Calculated properties

Crystal & Functional & Remark & Forward energy barrier measured from the nearest reactant-side minimum along the reaction path [eV] & Transition-state energy relative to the local minimum just after it on the reaction path [eV] \\
\hline
the reaction SiH2F* → SiH2* + F* on NiSi(111) & non-spin-polarized r2SCAN+rVV10//rev-vdW-DF2 & the same calculation in rev-vdW-DF2 missed its lab check; these minima needn't be the lowest & 0.209 & 0.930 \\